{"compound": "parallel two-layer GaSe with the top layer sliding from BccB to CaaC over an AbbA bottom layer", "system": "under a vertical pressure of 8 GPa, sites lettered from the bottom, anions in capitals", "method": "LDA", "remark": "not checked against measurements", "C11 component of the monolayer's 2D stiffness tensor [N/m]": 80.8, "C12 component of the monolayer's 2D stiffness tensor [N/m]": 19.1}
{"compound": "orthorhombic antipolar HfO2 (space group No. 61, Pbca) containing aluminum on 6.25% and tantalum on 6.25% of its cation sites", "system": "clamped to the polar phase's (001) plane at 0% biaxial strain, in its own lowest orientation, one quasi-random Hf28Al2Ta2O64 cell", "method": "r2SCAN+rVV10", "CN_eff(Al)": 5.4, "mean bond length around Al [angstrom]": 1.983, "CN_eff(Hf)": 6.8, "mean bond length around Hf [angstrom]": 2.136, "CN_eff(Ta)": 6.7, "mean bond length around Ta [angstrom]": 2.049}
{"compound": "HCHO adsorbed on the (110) face of molybdenum with an existing adlayer of 2.3 EtCp/nm²", "system": "1.75 nm² cell", "method": "r2SCAN+rVV10//rev-vdW-DF2", "remark": "the same calculation in rev-vdW-DF2 missed its lab check on clean surfaces; the clean surface's cell may differ in width", "ΔΔE_ads vs. clean surface (positive = weaker binding) [eV]": 0.01}
{"compound": "bare GaN(10-10)", "system": "reaction ZnEt2 → ZnEt* + Et* (dissociative adsorption), 0.99 nm² cell", "method": "r2SCAN+rVV10", "remark": "this method missed its lab check on barriers; no saddle was found; the barrier from the intact adsorbed state is unknown", "forward barrier relative to the initial state of the path [eV]": 0.00}
{"compound": "MgO", "system": "Ti–H defect pair (Ti_{Mg}–H_{i}), charge 0, spin 1/2, about Cs symmetry, nucleus: Ti with 1 H at 1.62 Å and 6 O at 2.15 to 2.18 Å, part of the defect and with the most spin", "method": "PBEsol on HSE06 geometries", "remark": "transition-metal guests' couplings missed their lab check; the orbital term is left out, and may be large", "⁴⁷Ti anisotropic hyperfine coupling b (A∥ = a + 2b) [MHz]": 14.8}
{"compound": "Al/Cu-terminated θ-CuAl2(101) with adsorbed cyclo[CH2CH2CH2CH2CH2CH2CH2CH2]", "method": "detailed balance with unit sticking on r2SCAN+rVV10//rev-vdW-DF2", "remark": "the same calculation in rev-vdW-DF2 missed its lab check on binding energies", "log10 of the rate constant for desorption in s⁻¹ at 200 °C": 11.4, "log10 of the rate constant for desorption in s⁻¹ at 300 °C": 12.2, "log10 of the rate constant for desorption in s⁻¹ at 400 °C": 12.7}
{"compound": "HF2⁻-mediated Si–Ge bond breaking with NH4⁺ participation in the SiGe model compound SiH(GeH3)(OH)-GeH3 in water", "system": "3 further explicit waters, etchant at 1 mol/L, its parts already together, associative path", "method": "LC-ωPBE-D3(BJ)/SMD//B3LYP-D4", "remark": "this method missed its lab check", "Gibbs free energy of the product complex relative to the separated reactants at 25 °C [kJ/mol]": -77.4}
{"compound": "Ge(001)-(2×1):H surface, apart from the reacting sites", "system": "reaction SiH3CH3(g) → SiH3* + CH3* (dissociative adsorption; SiH3 goes to the Sn atom and CH3 to the Ge atom) at neighbouring atoms of two dimers in one row (bare Ge and bare Sn), 2.56 nm² cell", "method": "HSE06-D3(BJ)//r2SCAN+rVV10", "remark": "not checked against measurements", "adsorption energy of the reactant before it reacts (negative values mean binding) [eV]": -0.65, "energy of the product relative to the separated reactants [eV]": -1.64}
{"compound": "amorphous indium-gallium oxide (1:1 In:Ga)", "system": "O atom (bonded to 2 In and 2 Ga; 3.87 Å from the defect) at an O vacancy holding two H (charge 0; as two H on metals; the missing O was bonded to 3 In and 1 Ga; nearest metals In at 1.9 Å, In at 2.1 Å, Ga at 2.4 Å, In at 2.5 Å and In at 3.9 Å)", "method": "r2SCAN", "remark": "not checked against measurements; a learned potential made the glass; with the core hole its sign may differ", "initial-state O 1s core-level shift (CLS) from the mean O binding energy in the defect-free film [eV]": 0.64, "O 1s binding energy shift in the initial-state approximation, relative to the same atom without the defect [eV]": 0.05}
{"compound": "beta-Ga2O3", "space_group": "C2/m", "system": "vacancy of O next to a vacancy of O, charge +1, spin 1/2, on the O site with 3 Ga at a mean 1.91 Å and the O site with 3 Ga at a mean 1.87 Å, about C1 symmetry, nucleus: Ga with 5 O at 1.90 to 2.03 Å, 3.42 Å from the atom with the most spin", "method": "DD-PBE0 on HSE06 geometries", "remark": "this charge is never the stable one", "CQ(⁶⁹Ga) [MHz]": 26.7, "site spin magnetisation (Voronoi-cell integration) [electrons]": 0.033}
{"compound": "supported 4-atom Ni cluster on hydroxylated m-HfO2(-111) bearing 2.3 terminal and 2.3 bridging OH groups per square nanometre", "system": "lowest form found, unreacted with the surface", "method": "rev-vdW-DF2", "remark": "the same calculation in r2SCAN+rVV10 missed its lab check", "average adatom–adatom binding energy per atom of the cluster, isolated-adatom reference (positive = attractive) [eV]": 0.24, "E_f/atom, referenced to the bulk metal [eV]": 1.65, "dissociation energy into adsorbed 2-atom and 2-atom clusters [eV]": 1.93}
{"compound": "P-3m1 hexagonal La2O3 (10-10) film, free-standing, 8 cation layers", "system": "indexed on a 3.9 × 3.9 × 6.1 Å cell, bare", "method": "r2SCAN+rVV10", "remark": "not checked against measurements", "average Bader charge on the cations of cation plane 7, counting from the surface of higher vacuum energy [e]": 2.08, "average Bader charge on the cations of cation plane 8, counting from the surface of higher vacuum energy [e]": 2.05}
{"compound": "zircon-type ZrSiO4", "system": "Ba on the Zr site (Ba_{Zr})", "method": "HSE06", "d_min(Ba–O), q = 0 [angstrom]": 2.34, "off-center displacement of Ba (charge state 0) [angstrom]": 0.01, "d_min(Ba–O), q = -1 [angstrom]": 2.35, "off-center displacement of Ba (charge state -1) [angstrom]": 0.03, "d_min(Ba–O), q = -2 [angstrom]": 2.39, "off-center displacement of Ba (charge state -2) [angstrom]": 0.00}
{"compound": "vapor-phase conversion of Rh(CH2CHCH2)3 and TiCl4 into Rh(CH2CHCH2)2Cl and Ti(CH2CHCH2)Cl3 by exchange of ligands", "method": "ωB97X-D3(BJ)", "molar reaction entropy ΔrS at T = 298 K and p = 1 bar [J/(mol K)]": 47.2, "zero-point energy difference (products minus reactants) [kJ/mol]": -4.0}
{"compound": "protonolysis reaction Ta(CH3)3Cl2(g) + CH3SH(g) → Ta(CH3S)(CH3)3Cl(g) + HCl(g)", "method": "ωB97X-D3(BJ)", "length of the first reactant's tantalum–chlorine bond undergoing reaction [angstrom]": 2.33, "Mayer bond order (MBO) of the reactive Ta–Cl bond in the first reactant": 1.11, "Ta Hirshfeld charge (first reactant) [e]": 0.68, "length of the reacting H–S bond in the second reactant [angstrom]": 1.34, "Mayer bond order (MBO) of the reactive H–S bond in the second reactant": 0.98}
{"compound": "Mg-doped GaAlAs2 (P-4m2, 6.25% of Ga sites substituted, 6.8×10²⁰ cm⁻³)", "system": "ordered alloy, periodic array of neutral dopants, at the undoped r2SCAN lattice, no spin-orbit coupling", "method": "LAK on r2SCAN geometries", "remark": "not checked against measurements", "rms hole–defect scattering matrix element of the dopant multiplied by supercell volume Ω, for q = 0.55 Å⁻¹ at 0.21 eV from the valence band maximum [eV Å³]": 10}
{"compound": "bare NiAl(110)", "system": "ordered monolayer of the phosphonic acid C4H11O3P (R-PO(OH)2 → RPO3H* + ½ H2, R = butyl), 4.33 molecules per nm², 1 per cell", "method": "rev-vdW-DF2", "remark": "this kind of calculation missed its lab check", "monolayer height, measured from the uncoated surface's highest atom to the molecules' highest atom with H omitted [angstrom]": 7.4}
{"compound": "gaseous RuF(OH)", "system": "name: fluoro(hydroxo)ruthenium", "method": "G0W0@ωB97X-D3(BJ)//ωB97X-D3(BJ)", "remark": "not checked against measurements", "binding energy of occupied level 7, counted from the highest, with levels of like energy grouped [eV]": 12.0, "binding energy of occupied level 8, counted from the highest, with levels of like energy grouped [eV]": 12.6, "binding energy of occupied level 9, counted from the highest, with levels of like energy grouped [eV]": 13.0, "binding energy of occupied level 10, counted from the highest, with levels of like energy grouped [eV]": 13.4, "binding energy of occupied level 11, counted from the highest, with levels of like energy grouped [eV]": 14.4, "binding energy of occupied level 12, counted from the highest, with levels of like energy grouped [eV]": 14.8}
{"compound": "ZrC", "space_group": "Fm-3m, no. 225", "system": "Si in an interstitial position (Si_{i})", "method": "RPBE on r2SCAN geometries", "remark": "not checked against measurements", "heat of solution of Si from bulk silicon [eV]": 4.78}
{"compound": "amorphous In-Ga-Zn oxide (In:Ga:Zn = 2:3:1)", "system": "O atom (bonded to 2 In and 1 Ga; 3.09 Å from the defect) at an O vacancy with one H 2.9 Å away (charge -1; as H on metal; the missing O was bonded to 2 In and 2 Ga; the metals nearest to the vacant site are Zn at 0.9 Å, In at 2.2 Å, In at 2.4 Å, Ga at 2.6 Å and Zn at 3.4 Å)", "method": "r2SCAN", "remark": "not checked against measurements; a learned potential made the glass; metals trap two of the electrons, and in HSE06 such forms are almost never as stable as charge +1; without the cell's charged background, about 0.2 eV higher per unit of positive charge; with the core hole its sign may differ", "initial-state O 1s core-level shift (CLS) from the mean O binding energy in the defect-free film [eV]": -0.40, "O 1s binding energy shift in the initial-state approximation, relative to the same atom without the defect [eV]": -0.23}
{"compound": "bilayer of GaSe-type GaInS2 (S-In-Ga-S from the bottom) on ZrS2 in AbC CaaC stacking", "system": "sites lettered from the bottom, anions in capitals, strained to a common lattice", "method": "HSE06-D3(BJ) on r2SCAN+rVV10 geometries", "remark": "not checked against measurements", "out-of-plane potential difference (top minus bottom, in vacuum) [mV]": 486.1}
{"compound": "AlN", "system": "Be–Sc defect pair (Be_{Al}–Sc_{Al}), charge 0, C1 symmetry, atom: the defect's Be, with 3 N as neighbours", "method": "r2SCAN", "highest local vibrational mode (LVM) frequency with only this atom allowed to move [cm⁻¹]": 680, "Einstein-oscillator wavenumber ν̃_E for one atom vibrating along its second-stiffest axis in an otherwise rigid lattice [cm⁻¹]": 631, "single-atom vibrational frequency in the softest direction with all other atoms frozen [cm⁻¹]": 458}
{"compound": "hydroxylated bixbyite In2O3(111), with 3.4 bridging OH per nm²", "system": "reaction O-H* + InMe3 → O-InMe2* + CH4 (first ligand exchange), 1.78 nm² cell", "method": "RPBE//r2SCAN+rVV10", "remark": "r2SCAN+rVV10 missed its lab check on barriers", "activation barrier, largest rise from a minimum to a saddle [eV]": 0.47}
{"compound": "initially bare rutile-phase GeO2(110) with O replaced by Br (2 Br per O) at an areal density of 2.8 O nm⁻²", "system": "1.07 nm² cell", "method": "RPBE//r2SCAN+rVV10", "remark": "sensitive to the slab's thickness", "ΔV_vac relative to the unmodified surface, referenced to the bulk-like potential in the slab interior [eV]": -0.17}